Calculated properties

At the DFT (r2SCAN) level, Cs₃SbCl₂F₆ [C2/m] shows a nearest neighbours (Sb–F) of 1.90 Å, a nearest neighbours (Cs–F) of 3.17 Å and a nearest neighbours (Cs–Cl) of 3.29 Å.
According to r2SCAN+rVV10, C₃₀H₂₂Cl₄CuN₈O₄ [P1̄] has a nearest neighbours (C–H) of 1.08 Å, a nearest neighbours (C–N) of 1.16 Å, a nearest neighbours (C–O) of 1.22 Å, a nearest neighbours (N–N) of 1.27 Å, a nearest neighbours (C–C) of 1.38 Å and a nearest neighbours (C–Cl) of 1.72 Å.
At the DFT (r2SCAN) level, Sn₂AgSr₃ [Pnma] shows a nearest neighbours (Ag–Sn) of 2.85 Å and a nearest neighbours (Sr–Ag) of 3.29 Å.
According to r2SCAN+U, CuTlCs₂F₆ [I4/mmm] has a nearest neighbours (Cu–F) of 1.94 Å, a nearest neighbours (Tl–F) of 2.33 Å and a nearest neighbours (Cs–F) of 3.09 Å.
According to DFT (r2SCAN), GaZn₂La₂ [Cmmm] has a nearest neighbours (Zn–Zn) of 2.62 Å, a nearest neighbours (Zn–Ga) of 2.75 Å and a nearest neighbours (La–La) of 3.14 Å.
At the DFT (r2SCAN) level, GaInCu [P4₂/mmc] shows a nearest neighbours (Cu–Ga) of 2.62 Å and a nearest neighbours (Cu–In) of 2.62 Å.
According to r2SCAN+U, InNpCl5 [C2/c] has a nearest neighbours (Np–Cl) of 2.56 Å and a nearest neighbours (In–Cl) of 3.10 Å.
According to DFT (r2SCAN), Ca3Pt3Zn [Cmcm] has a nearest neighbours (Pt–Zn) of 2.55 Å, a nearest neighbours (Pt–Pt) of 2.68 Å and a nearest neighbours (Ca–Pt) of 2.97 Å.
According to DFT (r2SCAN), NaBi₆O₂₀As₄ [P1̄] has a nearest neighbours (As–O) of 1.68 Å, a nearest neighbours (Bi–O) of 2.09 Å and a nearest neighbours (Na–O) of 2.34 Å.
According to r2SCAN+rVV10, Ba8AgAu3 [R-3m] has a nearest neighbours (Ba–Au) of 3.25 Å and a nearest neighbours (Ba–Ag) of 3.31 Å.
According to DFT (r2SCAN), Al₂Pt₃Ti₃ [P6₃/mcm] has a nearest neighbours (Al–Al) of 2.53 Å and a nearest neighbours (Ti–Pt) of 2.64 Å.
According to DFT (r2SCAN), Ru₄MnTi₃ [P4/mmm] has a nearest neighbours (Ti–Ru) of 2.60 Å and a nearest neighbours (Mn–Ru) of 2.67 Å.